Task: estimate the r²SCAN+D4 result for Ga<sub>2</sub>BP<sub>3</sub> (Imm2) (under biaxial strain of +3% in the (001) plane).
Answer: lowest ω<sub>opt</sub>(Γ) (< 0 if imaginary) 115.8 cm-1, ⟨ε<sub>∞</sub>⟩ 9.843 and direction-averaged n(0) 3.137

Q: What does DFT-PBE give for SnP<sub>3</sub> (R-3m)?
A: The lowest ω<sub>opt</sub>(Γ) (< 0 if imaginary) is 71.14 cm-1.

Task: estimate the DFT (LDA) result for ordered GaP<sub>0.75</sub>As<sub>0.25</sub> (P-4m2) (under biaxial strain of -1.6% in the (001) plane).
Answer: lowest ω<sub>opt</sub>(Γ) (< 0 if imaginary) 70.95 cm-1

Task: estimate the PET-MAD-S 1.6 (machine-learned potential) result for Li<sub>2</sub>Ag (P6/mmm).
Answer: lowest ω<sub>opt</sub>(Γ) (< 0 if imaginary) -123.7 cm-1

Task: estimate the DFT-PBEsol result for LuYTa<sub>2</sub>O<sub>8</sub> (C2).
Answer: lowest ω<sub>opt</sub>(Γ) (< 0 if imaginary) 107.4 cm-1

Task: estimate the DFT (r2SCAN) result for CdZn2O3 (P63mc).
Answer: lowest ω<sub>opt</sub>(Γ) (< 0 if imaginary) 27.36 cm-1

Q: What does DFT-PBE give for a freestanding sheet of SnSe<sub>2</sub> (+6% in-plane biaxial strain)?
A: The lowest ω<sub>opt</sub>(Γ) (< 0 if imaginary) is 102.9 cm-1.

Q: What does PET-MAD-S 1.6 (machine-learned potential) give for TaNbCN (P3m1)?
A: The lowest ω<sub>opt</sub>(Γ) (< 0 if imaginary) is 122.1 cm-1.

Q: What does Tersoff (force field) give for ordered Ge<sub>0.75</sub>Si<sub>0.25</sub> (R3m) (under biaxial strain of +1.2% in the (11-20) plane)?
A: The lowest ω<sub>opt</sub>(Γ) (< 0 if imaginary) is 119.7 cm-1.

Q: What does DFT-PBEsol give for WAl<sub>3</sub>N<sub>2</sub> (Imm2)?
A: The lowest ω<sub>opt</sub>(Γ) (< 0 if imaginary) is -118.4 cm-1.

Q: What does PET-OMat-S (machine-learned potential) give for Ti5C2N3 (I4/mmm)?
A: The lowest ω<sub>opt</sub>(Γ) (< 0 if imaginary) is 168.7 cm-1.

Q: What does MACE-MPA-0 (machine-learned potential) give for Ga6N5P (Cm)?
A: The lowest ω<sub>opt</sub>(Γ) (< 0 if imaginary) is 98.28 cm-1.

Q: What does PET-OMat-S (machine-learned potential) give for InAl<sub>4</sub>BN<sub>6</sub> (P3m1)?
A: The lowest ω<sub>opt</sub>(Γ) (< 0 if imaginary) is 62.33 cm-1.

Task: estimate the PET-OMat-S (machine-learned potential) result for AlSbO<sub>2</sub>Se<sub>2</sub> (Cmmm).
Answer: lowest ω<sub>opt</sub>(Γ) (< 0 if imaginary) -118.3 cm-1

Q: What does DFT-PBE give for ScPb2TaO6 (Amm2) (+2% biaxial strain in the (001) plane, other dimensions held)?
A: The lowest ω<sub>opt</sub>(Γ) (< 0 if imaginary) is 36.46 cm-1.

Q: What does DFT (r2SCAN) give for zincblende AlP (shear strain of +2.25% between the [110] and [001] directions)?
A: The lowest ω<sub>opt</sub>(Γ) (< 0 if imaginary) is 435.8 cm-1.

Task: estimate the MACE-MPA-0 (machine-learned potential) result for ordered Si<sub>0.5</sub>Ge<sub>0.5</sub> (Cm) (under biaxial strain of +1.6% in the (010) plane).
Answer: lowest ω<sub>opt</sub>(Γ) (< 0 if imaginary) 101.5 cm-1

Q: What does DFT-PBEsol give for In<sub>2</sub>O<sub>3</sub> (R3m)?
A: The lowest ω<sub>opt</sub>(Γ) (< 0 if imaginary) is 90.59 cm-1.

Q: What does PET-OMat-S (machine-learned potential) give for RuPtNi<sub>2</sub> (R-3m)?
A: The lowest ω<sub>opt</sub>(Γ) (< 0 if imaginary) is 66.43 cm-1.

Q: What does PET-MAD-S 1.6 (machine-learned potential) give for LaAlO3 (I4/mcm) (-3% uniaxial strain along [001])?
A: The lowest ω<sub>opt</sub>(Γ) (< 0 if imaginary) is -75.84 cm-1.

Task: estimate the PET-OMAD-S (machine-learned potential) result for B2AsSb (P3m1) (-2.4% biaxial strain in the (0001) plane).
Answer: lowest ω<sub>opt</sub>(Γ) (< 0 if imaginary) 100.5 cm-1

Q: What does MEAM (force field) give for AlN (uniaxial strain ε = -0.8% along [0001])?
A: The lowest ω<sub>opt</sub>(Γ) (< 0 if imaginary) is 201.9 cm-1.

Q: What does rVV10 give for PtOTe (P3m1)?
A: The lowest ω<sub>opt</sub>(Γ) (< 0 if imaginary) is 95.32 cm-1.

Task: estimate the DFT-PBE result for L10 PtZn (under biaxial strain of -1.2% in the (001) plane).
Answer: lowest ω<sub>opt</sub>(Γ) (< 0 if imaginary) 143.8 cm-1

Task: estimate the PET-OMAD-S (machine-learned potential) result for NbP (I4<sub>1</sub>md) (-3% [110] uniaxial strain, lateral dimensions fixed).
Answer: lowest ω<sub>opt</sub>(Γ) (< 0 if imaginary) 175.7 cm-1

Task: estimate the PET-OMat-S (machine-learned potential) result for MgGeSi<sub>2</sub>P<sub>4</sub> (I-4).
Answer: lowest ω<sub>opt</sub>(Γ) (< 0 if imaginary) 102.6 cm-1

Task: estimate the PET-OMAD-S (machine-learned potential) result for alpha-CaF<sub>2</sub> (uniaxial strain ε = -1.5% along [110]).
Answer: lowest ω<sub>opt</sub>(Γ) (< 0 if imaginary) 243.2 cm-1

Task: estimate the MACE-MPA-0 (machine-learned potential) result for BaGeF6 (R-3m) (+2.4% biaxial strain in the (0001) plane).
Answer: lowest ω<sub>opt</sub>(Γ) (< 0 if imaginary) 47.30 cm-1

Q: What does DFT (r2SCAN) give for PbSi<sub>7</sub>C<sub>8</sub> (P3m1) (under 5 GPa)?
A: The lowest ω<sub>opt</sub>(Γ) (< 0 if imaginary) is 62.83 cm-1.

Q: What does PET-MAD-S 1.6 (machine-learned potential) give for K<sub>2</sub>LiAs (P6<sub>3</sub>/mmc)?
A: The lowest ω<sub>opt</sub>(Γ) (< 0 if imaginary) is 55.37 cm-1.

Task: estimate the PET-OMAD-S (machine-learned potential) result for GaBP2 (P-4m2).
Answer: lowest ω<sub>opt</sub>(Γ) (< 0 if imaginary) 158.1 cm-1

Task: estimate the DFT (r2SCAN) result for antiperovskite CdCNi<sub>3</sub> (Pm-3m).
Answer: lowest ω<sub>opt</sub>(Γ) (< 0 if imaginary) 130.4 cm-1